hydroxylated monoclinic HfO2(-111), with 2.3 terminal OH and 2.3 bridging OH per nm², after adding 3.1 HF per nm², one impact of a neutral 25 eV Ar atom, impinging along the normal, aimed 0.1 Å from the highest Hf, with the line 0.69 Å from an F atom 0.3 Å over the top and 0.10 Å from an Hf atom 1.6 Å under the top, surface at 0 K, at maximum projectile force by r²SCAN molecular dynamics (remark: the total energy wasn't well conserved; one trajectory, not a mean) -> projectile's kinetic energy 13.89 eV
IrO2 (P42/mnm), Os migration by the vacancy mechanism, on Ir's site, paired with a vacancy of Ir by optB86b-vdW on r²SCAN geometries (remark: not checked against measurements; activation energies built on it missed their lab check) -> activation energy for migration in three dimensions 4.93 eV, peak energy of the highest impurity–vacancy exchange step, measured from the most strongly bound impurity–vacancy pair 4.93 eV
gaseous GeH2(NCMe), name: (acetonitrile)dihydridogermanium by G0W0@ωB97X-D3(BJ)//ωB97X-D3(BJ) -> BE of occupied level 7 (levels counted from the highest, degeneracies grouped) 18.6 eV
O-deficient, Al-doped monoclinic ZrO$_{2}$ (P21/c), 12.5% of cation sites holding Al and 3.12% of O sites empty for charge neutrality, epitaxially strained to the (001) plane of the polar phase at 0% biaxial strain, in its own lowest-energy orientation, single Zr$_{28}$Al$_{4}$O$_{62}$ SQS by r2SCAN meta-GGA (remark: not checked against measurements) -> shortest lattice parameter of the pseudocubic cell 5.037 Å, pseudocubic lattice parameter b$_{pc}$, with a$_{pc}$ ≤ b$_{pc}$ ≤ c$_{pc}$ 5.266 Å, long-axis lattice parameter of the pseudocubic cell 5.267 Å
Ni2Si (Pnma), Ar trapped at a vacancy of Ni, the lowest of the inequivalent Ni sites by RPBE on rescaled r²SCAN geometries (remark: not checked against measurements; the whole cell distorts with the interstitial, so it may depend much on the cell's size; the small cell strains the interstitial, raising its energy; includes the vacancy's move to another kind of site) -> log10 of the vacancy concentration per host atom required to trap 50% of the Ar at 100 °C -40.0, log10 of the vacancy concentration per host atom required to trap 50% of the Ar at 400 °C -22.2, log10 of the vacancy concentration per host atom required to trap 50% of the Ar at 800 °C -13.9
Co (P6$_{3}$/mmc), (0001) cleavage through a layer of substitutional La on Co sites, Γ_La = 4.78 nm⁻² (1 per 4 primitive 2D cells), cell charge q = 0, cleavage between atomic planes spaced by 1.98 Å, pre-cleavage state with La in the host by DFT (PBEsol) -> Bader charge on La 0.66 e, d$_{min}$(La-Co) 2.457 Å, magnetic moment on the La atom 0.14 μ_B, expansion perpendicular to the sheet 0.43 Å
zincblende SiC, platinum substituting for silicon, 3C polytype, charge -1, spin 3/2, about Td symmetry, nucleus: Pt with 4 C at 2.07 Å, part of the defect and with the most spin by r²SCAN on HSE06 geometries (remark: transition-metal guests' couplings missed their lab check; much of the isotropic part may be the PAW potential's error; the orbital term is left out, and may be large; in a test radical the isotropic part was over 25% off the all-electron value) -> isotropic ¹⁹⁵Pt hyperfine coupling constant A$_{iso}$ -402 MHz
wurtzite GaN (P63mc), F on N's site next to P on N's site, charge +1, spin 1/2, about C1 symmetry, nucleus: Ga with 4 N at 1.93 to 1.95 Å, 5.17 Å from the atom with the most spin by HSE06 hybrid DFT (remark: this charge is never the stable one) -> net spin within the atom's Voronoi cell 0.007 electrons, s-orbital spin population in the atom's PAW sphere 0.002 electrons, l = 1 component of the spin population in the atom's PAW sphere 0.004 electrons, d-orbital spin population in the atom's PAW sphere 0.002 electrons
rocksalt MgO, gallium substituting for magnesium neighboring fluorine substituting for oxygen, most stable configuration of each charge state by HSE06 hybrid DFT (remark: the pair may not be bound; not checked against measurements) -> ΔE$_{f}$ (q = +2, E$_{F}$ = E$_{VBM}$) at a hydrostatic volume change ΔV/V$_{0}$ = -1.5% 60 meV, ΔE$_{f}$ (q = +2, E$_{F}$ = E$_{VBM}$) at a hydrostatic volume change ΔV/V$_{0}$ = +1.5% -60 meV, change in defect formation energy at -2% biaxial strain in the (001) plane, most favorable orientation, charge state +2, Fermi level at the VBM 150 meV, change in defect formation energy at +2% biaxial strain in the (001) plane, most favorable orientation, charge state +2, Fermi level at the VBM -89 meV, E$_{form}$(ε = -1%) − E$_{form}$(ε = 0), uniaxial σ ∥ [110], q = +2, E$_{F}$ = E$_{V}$, lowest-energy orientation 78 meV, E$_{form}$(ε = +1%) − E$_{form}$(ε = 0), uniaxial σ ∥ [110], q = +2, E$_{F}$ = E$_{V}$, lowest-energy orientation 58 meV
bare W(110) surface, surface W atom (bonded to 10 W, and to N of the adsorbate; 0.2 Å above the adsorbate-free surface's top heavy atom) beside intact adsorbed HfCp(NMe2)3, coverage 0.88 × 10¹⁴ cm⁻² by r²SCAN+rVV10 (remark: partly dissociated, with a bond stretched by over 18%) -> smallest bonded W–W distance 2.74 Å, largest bonded W–W distance 3.25 Å, W–N bond length to the adsorbate 2.21 Å
Rh(cod)Cp adsorbed on Rh(211) precovered with 7.3 CO per nm², 1.78 nm² cell, cod: 1,5-cyclooctadiene by optB88-vdW//rev-vdW-DF2 (remark: the same calculation in rev-vdW-DF2 missed its lab check on clean surfaces) -> formation energy (against Rh(cod)Cp(g)) -2.03 eV, change in adsorbate binding energy from the clean surface (positive = weakened, negative = strengthened) 1.04 eV
ferroelectric o-phase (Pca21) Hf$_{0.5}$Zr$_{0.5}$O$_{2}$ (001) layer between two grounded V (111) contacts, 8 cation planes thick, ordered alloy, bcc V strained to fit the film, abrupt single-domain model, polarization counted from cubic fluorite, at the interface that the polarization points toward by r²SCAN+rVV10 (remark: not checked against measurements; an electrode reconstructed; the film reconstructed here) -> interfacial Zr–V contact density (Zr in the film, V in the electrode) 21.5 per nm², minimum Zr(film)–V(electrode) interatomic distance d$_{min}$ 2.94 Å, average Zr(film)–V(electrode) bond length 3.30 Å